Computed values

At the r2SCAN level, the (110) face of thortveitite-type Mn2V2O7 (t_film = 15.3 Å) (remark: doubtful: it includes the strain energy of another functional's geometry) shows a surface formation energy of 0.7 J/m^2.
At the rVV10 level, the (001) surface of IrO2 [P42/mnm] (8.0 Å film) (remark: doubtful: it includes the strain energy of another functional's geometry) shows a surface formation energy of 2.8 J/m^2.
According to PBEsol, the (001) face of B19 WIr (t_film = 19.4 Å) (remark: doubtful: it includes the strain energy of another functional's geometry) has a surface formation energy of 2.8 J/m^2.
According to LDA, the (10-10) face of hexagonal C8 Rb1 [P6/mmm] (t_film = 12.8 Å) has a surface formation energy of 3.0 J/m^2.